Task: estimate the DFT-r2SCAN result for Ga incorporated on the Ge sublattice (Ga_Ge) in spinel GeFe2O4 (1 of 4 replaced) (remark: doubtful: it includes the strain energy of another functional's geometry).
Answer: energy of substitution -1.54 eV